Simulation summary

Q: What does r²SCAN give for an unsupported (001) film with a thickness of 0.64 nm, made of orthorhombic TiSi₂ (titanium disilicide) (Fddd) (slab of 3 atomic planes plus an ordered array of 5.1 fluorine adatoms per nm² on the upper face, indexed with a shortest and c longest) (remark: magnetic here, unlike the bulk, perhaps spuriously)?
A: The F height above the topmost atom of the film is 1.79 angstrom and the smallest F adatom–Ti nearest-neighbour separation is 1.79 angstrom.

Task: estimate the r²SCAN result for an unsupported (110) film with a thickness of 1.21 nm, made of cubic NiAl (nickel monoaluminide) (Pm-3m) (slab of 6 atomic layers, ordered F adlayer (8.6 atoms/nm²) on the top surface).
Answer: F height above the topmost atom of the film 1.25 angstrom and smallest F adatom–Al nearest-neighbour separation 1.90 angstrom

Task: estimate the r²SCAN result for an unsupported (0001) film with a thickness of 0.8 nm, made of hexagonal MoP (molybdenum phosphide) (P-6m2) (5 atomic layers thick, Mo-terminated top and bottom, top side covered with 5.5 ordered F adatoms per nm²).
Answer: F height above the topmost atom of the film 1.45 angstrom and smallest F adatom–Mo nearest-neighbour separation 2.23 angstrom

Q: What does r²SCAN give for an unsupported (110) film with a thickness of 0.72 nm, made of cubic Al₃Sc (scandium trialuminide) (Pm-3m) (5 atomic layers thick, Al-terminated top and bottom, top side covered with 4.2 ordered F adatoms per nm²)?
A: The F height above the topmost atom of the film is 1.23 angstrom and the smallest F adatom–Al nearest-neighbour separation is 1.88 angstrom.

Q: What does r²SCAN give for an unsupported (111) film with a thickness of 1.1 nm, made of cubic Rh (rhodium) (Fm-3m) (slab of 5 atomic layers, ordered F adlayer (8 atoms/nm²) on the top surface)?
A: The F height above the topmost atom of the film is 1.60 angstrom and the smallest F adatom–Rh nearest-neighbour separation is 2.09 angstrom.

Q: What does r²SCAN give for an unsupported (0001) film with a thickness of 1.71 nm, made of hexagonal Ru (ruthenium) (P6₃/mmc) (slab of 8 atomic layers, ordered F adlayer (7.9 atoms/nm²) on the top surface)?
A: The F height above the topmost atom of the film is 1.65 angstrom and the smallest F adatom–Ru nearest-neighbour separation is 2.11 angstrom.

Task: estimate the r²SCAN result for a free-standing 0.72 nm thick (100) film of Cu (Fm-3m) (4 atomic layers, with 7.8 F atoms/nm² adsorbed in an ordered layer on the top face).
Answer: F height above the topmost atom of the film 1.41 angstrom and smallest F adatom–Cu nearest-neighbour separation 1.93 angstrom

Task: estimate the r²SCAN result for an unsupported (110) film with a thickness of 1.78 nm, made of cubic Mo (molybdenum) (Im-3m) (slab of 8 atomic layers, ordered F adlayer (7.1 atoms/nm²) on the top surface).
Answer: F height above the topmost atom of the film 1.54 angstrom and smallest F adatom–Mo nearest-neighbour separation 2.10 angstrom

Q: What does r²SCAN give for a free-standing 0.99 nm thick (110) film of CuAl2 (I4/mcm) (9 atomic layers, both faces Al-terminated and cut 1.35 Å above the next Al layer, with 4.9 F atoms/nm² adsorbed in an ordered layer on the top face)?
A: The F height above the topmost atom of the film is 1.10 angstrom and the smallest F adatom–Al nearest-neighbour separation is 1.85 angstrom.